Calculated properties

| crystal | system | method | remark | (+1/0) charge transition level above the VBM of amorphous InGaZn4O7 [eV] |
|---|---|---|---|---|
| near-interfacial C_i defect in an a-Al2O3/a-InGaZn4O7 stack | 1.3 Å into the amorphous Al2O3 from interface 2, bonded to 2 O + 1 Zn at charge +2, bonded to 1 Al + 1 In + 2 O at charge 0 | TASK | one site in one model; a metastable level in HSE06; includes a wider rearrangement of the stack; not converged with the cell's size; the same calculation in HSE06 missed its lab check | 1.90 |